According to HSE06 on r2SCAN geometries, an O atom (bonded to 3 In and 1 Ga; 3.84 Å from the defect) at interstitial H (charge -1; as a hydroxyl; nearest metals Zn at 2.2 Å, In at 2.4 Å, In at 2.6 Å, In at 2.7 Å and Ga at 3.0 Å) in amorphous indium gallium zinc oxide with an atomic ratio of In:Ga:Zn = 3:1:2 (remark: such values missed their lab check; a learned potential made the glass; metals trap two of the electrons, and in HSE06 such forms are almost never as stable as charge +1) has a ¹⁷O quadrupolar coupling constant C_Q of -4.40 MHz. At the DFT-r2SCAN level, an O atom (bonded to 1 In and 3 Zn; 3.71 Å from the defect) at an O vacancy holding one H (charge +1; as H on metal; the missing O was bonded to 1 In and 3 Zn; nearest metals Zn at 1.8 Å, In at 2.1 Å, Zn at 2.3 Å, Zn at 2.5 Å and Zn at 3.6 Å) in amorphous In-Ga-Zn oxide (In:Ga:Zn = 1:1:2) (remark: such values missed their lab check; a learned potential made the glass) shows a ¹⁷O quadrupolar coupling constant C_Q of 2.86 MHz and a quadrupolar asymmetry of 0.32. According to DFT-r2SCAN, an O atom (bonded to 2 In and 2 Ga; 2.81 Å from the defect) at an O vacancy (charge +2; the missing O was bonded to 2 In and 2 Ga; nearest metals Ga at 2.3 Å, In at 2.3 Å, Ga at 2.6 Å, In at 2.6 Å and In at 3.4 Å) in amorphous indium gallium zinc oxide with an atomic ratio of In:Ga:Zn = 4:2:3 (remark: such values missed their lab check; a learned potential made the glass) has a ¹⁷O quadrupolar coupling constant C_Q of 2.91 MHz and a quadrupolar asymmetry of 0.83. At the LAK on r2SCAN geometries level, an O atom (bonded to 1 In, 1 Ga and 2 Zn at 1.87 to 2.36 Å) in amorphous indium gallium zinc oxide with an atomic ratio of In:Ga:Zn = 2:2:1 (undefected host, quenched structure no. 7) (remark: such values missed their lab check; a learned potential made the glass) shows a ¹⁷O quadrupolar coupling constant C_Q of 1.92 MHz.